First-principles data

compound; symmetry; theory; mean nearest-neighbour (NN) distance of thallium for a coordination number of 7 [Å]
TlSeO3F; P21/m; r2SCAN meta-GGA; 2.286